Mg3(PO4)2·8H2O (C2/c) was studied in r2SCAN+SOC, where its VB spin splitting equals 0.00 meV, its valence-band spin-splitting coefficient α equals 0.00 eV Å, its conduction-band spin splitting equals 0.00 meV and its conduction-band spin-splitting coefficient α equals 0.00 eV Å.
SnK2Te3 (Cmce) was studied in r2SCAN+SOC, where its VB spin splitting equals 0.00 meV, its valence-band spin-splitting coefficient α equals 0.00 eV Å, its conduction-band spin splitting equals 0.00 meV and its conduction-band spin-splitting coefficient α equals 0.00 eV Å.